First-principles data

| formula | symmetry | theory | minimum optical phonon frequency ω_min at the Γ point (imaginary modes negative) [1/cm] |
|---|---|---|---|
| CdB₄Ga | Pmmm | PET-MAD-S 1.6 (machine-learned potential) | -51.18 |